DFT results

an O vacancy near the interface of monoclinic HfO2(001) on amorphous SiO2, 0.8 Å into the monoclinic HfO2 from interface 2 by HSE06 hybrid DFT (remark: one site in one model; one charge is only metastable; a lower electronic state wasn't relaxed; this method missed its lab check) => CTL (-1/-2) relative to the m-HfO2 VBM 5.91 eV